When PbGe2Si7 (R3m) is calculated with GFN1-xTB (tight binding), the density of states within about 0.2 eV of the Fermi level is 0.204 states/eV per atom.

When Sr2CuZn (R3m) is calculated with hybrid DFT (HSE06), the density of states within about 0.2 eV of the Fermi level is 0.581 states/eV per atom and the mean Fermi velocity is 6.008 10⁵ m/s.